Simulation summary

LaCu3Si (#99) | r²SCAN | density of states within about 0.2 eV of the Fermi level 0.550 states/eV per atom | Drude plasma energy (mean over directions) 4.697 eV | Drude plasma energy (in the basal plane) 4.122 eV | Drude plasma energy (along c) 5.674 eV | resistivity times mean free path, ρλ (mean over directions) 12.54 10⁻¹⁶ Ω m² | resistivity times mean free path, ρλ (in the basal plane) 13.97 10⁻¹⁶ Ω m²
rock-salt NbC (Fm-3m) | HSE | density of states within about 0.2 eV of the Fermi level 0.285 states/eV per atom | mean Fermi velocity 10.40 10⁵ m/s